At the r2SCAN+SOC level, the point defect Rh_Hf (q = 0) (next to 9 Hf and 4 Rh) in Hf4RhCu (space group #123) (supercell size: 24 atoms, reference: pure elements) (remark: doubtful: it includes the strain energy of another functional's geometry) shows a defect formation energy of 0.24 eV.
At the WC level, the point defect Xe_i (q = 0) in tristrontium diphosphide (space group #164) (P-rich case, periodic cell with 30 atoms) (remark: doubtful: it includes the strain energy of another functional's geometry) shows a defect formation energy of 2.24 eV.
At the PET-MAD-S 1.6 (machine-learned potential) level, the point defect V_Al (q = 0) (next to 2 As and 2 Sb) in InAl3As2Sb2 (space group #115) (supercell size: 32 atoms, reference: pure elements) shows a defect formation energy of 3.26 eV.
According to DFT-PBEsol, the point defect V_In (q = 0) (site 2 of 8) in In8As3Sb5 (space group #160) (supercell size: 48 atoms, reference: pure elements) has a defect formation energy of 1.93 eV.
At the DFT-PBEsol level, a neutral Pd-on-Pt antisite (site 4 of 5) in Pt12Pd3Ga (space group P4/mmm) (32-atom cell, from the pure elements) shows a defect formation energy of -0.04 eV.
At the PET-OMat-S (machine-learned potential) level, the point defect V_Fe (q = 0) (site 4 of 4) in Fe5Ni3B4 (space group #38) (supercell size: 36 atoms, reference: pure elements) shows a defect formation energy of 1.88 eV.
At the AM05 level, the point defect C_i (q = 0) in Fe3CoSi4 (space group #146) (supercell size: 32 atoms, reference: pure elements) (remark: doubtful: it includes the strain energy of another functional's geometry) shows a defect formation energy of 3.25 eV.
According to DFT (r2SCAN), the point defect V_Si (q = 0) in Sc2CoSi2 (space group #127) (supercell size: 30 atoms, reference: pure elements) has a defect formation energy of 3.39 eV.
At the PET-MAD-S 1.6 (machine-learned potential) level, the point defect Na_i (q = 0) in NaInSb (space group #1) (supercell size: 36 atoms, reference: pure elements) (remark: doubtful) shows a defect formation energy of -0.59 eV.
At the DFT-PBEsol level, the point defect V_In (q = 0) in FeNi2InC (space group #123) (supercell size: 30 atoms, reference: pure elements) (remark: not the ground state; doubtful) shows a defect formation energy of 2.27 eV.
According to MACE-MPA-0 (machine-learned potential), a neutral Ga vacancy in Zr5Ga2Sb (space group Fmmm) (32-atom cell, from the pure elements) has a defect formation energy of 2.74 eV.
According to DFT-PBEsol, the point defect He_i (q = 0) in calcium aluminum silicon nitride (space group #4) (supercell size: 36 atoms, reference: pure elements) has a defect formation energy of 1.46 eV.